Calculations on holes in LuAlO3 (space group Imma) with HSE06+SOC yield a Seebeck coefficient α for a doping density of 1e+18/cm³ at 600 K of 716 uV/K, a Seebeck coefficient α for a doping density of 1e+19/cm³ at 600 K of 519 uV/K, a Seebeck coefficient α for a doping density of 1e+20/cm³ at 600 K of 325 uV/K and a Seebeck coefficient α for a doping density of 1e+21/cm³ at 600 K of 159 uV/K. Calculations on holes in the valence band of ruthenium diselenide (space group Pa-3) with HSE06+SOC yield a Seebeck coefficient α for a doping density of 1e+18/cm³ at 600 K of 882 uV/K, a Seebeck coefficient α for a doping density of 1e+19/cm³ at 600 K of 684 uV/K, a Seebeck coefficient α for a doping density of 1e+20/cm³ at 600 K of 486 uV/K and a Seebeck coefficient α for a doping density of 1e+21/cm³ at 600 K of 290 uV/K. With r2SCAN+SOC, we obtain for conduction-band electrons in Sn3As2Te2S4 (space group R-3m) (remark: The undoped crystal's own electrons and holes change the coefficient by 10 μV/K or more up to 10¹⁸ per cm³ at 300 K, up to 10¹⁹ at 600 K and up to 10²⁰ at 900 K, and the second set's often at heavier doping and lower temperature too. Those values, of which some even have their sign reversed, hang on the gap, and on giving electrons and holes the same relaxation time. r2SCAN usually makes a gap too narrow. HSE06 gives these bands a gap of 0.18 eV) a Seebeck coefficient α for a doping density of 1e+19/cm³ at 600 K of -4 uV/K. With HSE06+SOC, we obtain for conduction-band electrons in perovskite strontium tantalum oxynitride (space group I4/mcm) a Seebeck coefficient α for a doping density of 1e+18/cm³ at 600 K of -634 uV/K, a Seebeck coefficient α for a doping density of 1e+19/cm³ at 600 K of -436 uV/K, a Seebeck coefficient α for a doping density of 1e+20/cm³ at 600 K of -248 uV/K and a Seebeck coefficient α for a doping density of 1e+21/cm³ at 600 K of -88 uV/K. Calculations on electrons in AlPSe4 (space group P-42c) with HSE06+SOC yield a Seebeck coefficient α for a doping density of 1e+18/cm³ at 600 K of -558 uV/K, a Seebeck coefficient α for a doping density of 1e+19/cm³ at 600 K of -361 uV/K, a Seebeck coefficient α for a doping density of 1e+20/cm³ at 600 K of -176 uV/K and a Seebeck coefficient α for a doping density of 1e+21/cm³ at 600 K of -46 uV/K. With HSE06+SOC, we obtain for holes in Ga2O3 (space group Pbcn) a Seebeck coefficient α for a doping density of 1e+18/cm³ at 600 K of 881 uV/K, a Seebeck coefficient α for a doping density of 1e+19/cm³ at 600 K of 683 uV/K, a Seebeck coefficient α for a doping density of 1e+20/cm³ at 600 K of 484 uV/K and a Seebeck coefficient α for a doping density of 1e+21/cm³ at 600 K of 288 uV/K. With r2SCAN+SOC, we obtain for conduction-band electrons in Y2TeO6 (space group P212121) a Seebeck coefficient α for a doping density of 1e+21/cm³ at 600 K of -27 uV/K. With HSE06+SOC, we obtain for holes in LaHO (space group P4/nmm) a Seebeck coefficient α for a doping density of 1e+21/cm³ at 600 K of 66 uV/K. With HSE06+SOC, we obtain for holes in the valence band of titanium triselenide (space group P21/m) a Seebeck coefficient α for a doping density of 1e+18/cm³ at 600 K of 4 uV/K. With HSE06+SOC, we obtain for holes in the valence band of dodecacalcium hepta-aluminate (space group I-4) (remark: The holes are so heavy that they may hop rather than move in bands, which the calculation assumes) a Seebeck coefficient α for a doping density of 1e+21/cm³ at 600 K of 113 uV/K. With HSE06+SOC, we obtain for holes in the valence band of SrCuSbTe3 (space group P21/m) a Seebeck coefficient α for a doping density of 1e+21/cm³ at 600 K of 54 uV/K. With r2SCAN+SOC, we obtain for electrons in Re4Si7 (space group Cm) (remark: The undoped crystal's own electrons and holes change the coefficient by 10 μV/K or more up to 10²⁰ per cm³ at 300 K, up to 10²⁰ at 600 K and up to 10²⁰ at 900 K, and the second set's often at heavier doping and lower temperature too. Those values, of which some even have their sign reversed, hang on the overlap, and on giving electrons and holes the same relaxation time. HSE06 gives these bands a gap of 0.25 eV) a Seebeck coefficient α for a doping density of 1e+19/cm³ at 600 K of -9 uV/K.